DFT results

OFR2 run on Hf2MnCo3 in R-3m, -1% biaxial strain in the (0001) plane finished: magnetic moment per atom = 0.55 μB/atom